## amorphous oxide of In and Ga in the atomic ratio 3:1, O atom (bonded to 4 In; 2.67 Å from the defect) at an O vacancy holding one H (charge +1; as H on metal; the missing O was bonded to 4 In; nearest metals In at 2.0 Å, In at 2.4 Å, In at 2.5 Å, In at 2.6 Å and In at 3.2 Å)
r2SCAN meta-GGA results
remark: such values missed their lab check; a learned potential made the glass
¹⁷O NMR quadrupolar coupling parameter C_Q: -2.90 MHz
η (EFG): 0.70

## amorphous In-Ga-Zn oxide (In:Ga:Zn = 4:2:3), O atom (bonded to 2 Ga and 2 Zn at 1.91 to 2.04 Å), defect-free, quenched sample 5
LAK on r²SCAN geometries results
remark: such values missed their lab check; a learned potential made the glass
¹⁷O NMR quadrupolar coupling parameter C_Q: -2.19 MHz

## Ga2O3 (amorphous), O atom (bonded to 3 Ga; 3.22 Å from the defect) at an O vacancy holding one H (charge -1; as H on metal; the missing O was bonded to 3 Ga; nearest metals Ga at 1.6 Å, Ga at 1.6 Å, Ga at 2.1 Å, Ga at 3.3 Å and Ga at 3.4 Å)
HSE06 on r²SCAN geometries results
remark: such values missed their lab check; a learned potential made the glass; metals trap two of the electrons, and in HSE06 such forms are almost never as stable as charge +1
¹⁷O NMR quadrupolar coupling parameter C_Q: 5.52 MHz

## In-Ga-Zn oxide (amorphous, 1:1:2 metal atomic ratio), O atom (bonded to 1 In and 3 Zn; 3.75 Å from the defect) at an O vacancy holding one H (charge +1; as H on metal; the missing O was bonded to 1 In and 2 Zn; nearest metals Zn at 1.8 Å, Zn at 1.9 Å, In at 2.8 Å, Zn at 2.8 Å and Zn at 3.3 Å)
HSE06 on r²SCAN geometries results
remark: such values missed their lab check; a learned potential made the glass
¹⁷O NMR quadrupolar coupling parameter C_Q: -2.66 MHz

## amorphous oxide of In and Ga in the atomic ratio 1:1, O atom (bonded to 2 In and 2 Ga at 1.88 to 2.23 Å), no defects, quench #2
r2SCAN meta-GGA results
remark: such values missed their lab check; a learned potential made the glass
¹⁷O NMR quadrupolar coupling parameter C_Q: -1.83 MHz
η (EFG): 0.63

## amorphous In-Zn oxide (In:Zn = 1:1), O atom (bonded to 2 In and 2 Zn; 3.50 Å from the defect) at an O vacancy (charge 0; the missing O was bonded to 2 In and 1 Zn; nearest metals In at 1.7 Å, Zn at 2.0 Å, In at 2.2 Å, In at 3.1 Å and Zn at 3.8 Å)
HSE06 on r²SCAN geometries results
remark: such values missed their lab check; a learned potential made the glass; the sign means little, as η is near 1
¹⁷O NMR quadrupolar coupling parameter C_Q: 1.69 MHz

## In-Ga-Zn oxide (amorphous, 10:1:1 metal atomic ratio), O atom (bonded to 4 In at 2.13 to 2.24 Å), no defects, quench #4
HSE06 on r²SCAN geometries results
remark: such values missed their lab check; a learned potential made the glass
¹⁷O NMR quadrupolar coupling parameter C_Q: -0.95 MHz

## In-Ga-Zn oxide (amorphous, 3:1:2 metal atomic ratio), O atom (bonded to 3 In and 1 Ga; 2.16 Å from the defect) at an O vacancy holding one H (charge +1; as H on metal; the missing O was bonded to 4 In; nearest metals In at 2.0 Å, In at 2.3 Å, In at 2.4 Å, In at 2.4 Å and In at 3.4 Å)
LAK on r²SCAN geometries results
remark: such values missed their lab check; a learned potential made the glass; the structure isn't a minimum in HSE06; includes a lasting rearrangement of the glass
¹⁷O NMR quadrupolar coupling parameter C_Q: 2.58 MHz

## amorphous InGaZnO4, O atom (bonded to 3 Ga; 3.76 Å from the defect) at interstitial H (charge +1; as a hydroxyl; nearest metals Ga at 2.5 Å, In at 2.6 Å, In at 2.7 Å, In at 2.9 Å and Ga at 2.9 Å)
HSE06 on r²SCAN geometries results
remark: such values missed their lab check; a learned potential made the glass; includes a lasting rearrangement of the glass
¹⁷O NMR quadrupolar coupling parameter C_Q: 5.11 MHz

## amorphous oxide of Ga and Zn in the atomic ratio 1:5, O atom (bonded to 1 Ga and 3 Zn; 2.91 Å from the defect) at an O vacancy holding one H (charge -1; as H on metal; the missing O was bonded to 2 Ga and 1 Zn; nearest metals Ga at 1.7 Å, Zn at 1.8 Å, Ga at 2.5 Å, Zn at 3.1 Å and Zn at 3.3 Å)
r2SCAN meta-GGA results
remark: such values missed their lab check; a learned potential made the glass; metals trap two of the electrons, and in HSE06 such forms are almost never as stable as charge +1
¹⁷O NMR quadrupolar coupling parameter C_Q: 2.57 MHz
η (EFG): 0.68

## amorphous oxide of In and Ga in the atomic ratio 2:1, O atom (bonded to 1 In and 2 Ga; 2.52 Å from the defect) at an O vacancy holding one H (charge -1; as H on metal; the missing O was bonded to 3 In and 1 Ga; nearest metals In at 1.7 Å, Ga at 2.2 Å, In at 2.2 Å, Ga at 2.5 Å and Ga at 3.5 Å)
LAK on r²SCAN geometries results
remark: such values missed their lab check; a learned potential made the glass; metals trap two of the electrons, and in HSE06 such forms are almost never as stable as charge +1
¹⁷O NMR quadrupolar coupling parameter C_Q: 6.32 MHz

## amorphous In-Ga-Zn oxide (In:Ga:Zn = 1:3:2), O atom (bonded to 2 Ga and 1 Zn; 3.67 Å from the defect) at interstitial H (charge -1; as a hydroxyl; nearest metals Ga at 2.3 Å, Zn at 2.5 Å, Ga at 2.8 Å, Zn at 2.8 Å and Ga at 2.9 Å)
LAK on r²SCAN geometries results
remark: such values missed their lab check; a learned potential made the glass; metals trap two of the electrons, and in HSE06 such forms are almost never as stable as charge +1
¹⁷O NMR quadrupolar coupling parameter C_Q: 4.48 MHz

## In-Ga-Zn oxide (amorphous, 3:1:1 metal atomic ratio), O atom (bonded to 3 In and 1 Zn; 3.68 Å from the defect) at an O vacancy (charge +2; the missing O was bonded to 2 In and 2 Zn; nearest metals Zn at 2.2 Å, In at 2.4 Å, In at 2.5 Å, Zn at 2.7 Å and Ga at 3.4 Å)
r2SCAN meta-GGA results
remark: such values missed their lab check; a learned potential made the glass
¹⁷O NMR quadrupolar coupling parameter C_Q: -3.10 MHz
η (EFG): 0.65

## amorphous oxide of Ga and Zn in the atomic ratio 1:2, O atom (bonded to 1 Ga and 2 Zn at 1.84 to 1.97 Å), no defects, quench #1
HSE06 on r²SCAN geometries results
remark: such values missed their lab check; a learned potential made the glass
¹⁷O NMR quadrupolar coupling parameter C_Q: 4.22 MHz

## amorphous In-Ga-Zn oxide (In:Ga:Zn = 2:2:1), O atom (bonded to 2 Ga and 1 Zn; 3.72 Å from the defect) at interstitial H (charge +1; as a hydroxyl; nearest metals Zn at 2.5 Å, Zn at 2.6 Å, Ga at 2.7 Å, In at 2.7 Å and In at 2.9 Å)
r2SCAN meta-GGA results
remark: such values missed their lab check; a learned potential made the glass
¹⁷O NMR quadrupolar coupling parameter C_Q: 3.61 MHz
η (EFG): 0.36

## amorphous oxide of Ga and Zn in the atomic ratio 5:1, O atom (bonded to 3 Ga; 3.54 Å from the defect) at an O vacancy holding one H (charge -1; as H on metal; the missing O was bonded to 3 Ga; nearest metals Ga at 1.5 Å, Ga at 1.7 Å, Ga at 2.1 Å, Ga at 3.2 Å and Ga at 3.4 Å)
LAK on r²SCAN geometries results
remark: such values missed their lab check; a learned potential made the glass; metals trap two of the electrons, and in HSE06 such forms are almost never as stable as charge +1
¹⁷O NMR quadrupolar coupling parameter C_Q: 6.00 MHz